1. monoclinic hafnium oxide (P21/c), tin substitutional on hafnium paired with a lithium interstitial defect (Sn_Hf–Li_i), charge -1, atom: Sn with 7 O at 2.07 to 2.66 Å and 1 Li at 2.65 Å, part of the defect: DFT (r2SCAN) net Bader charge on Sn in the ground state 1.50 e